According to r2SCAN+rVV10, CrGeO5 (No. 85) has a shear modulus of 37 GPa and a Young's modulus of 90 GPa.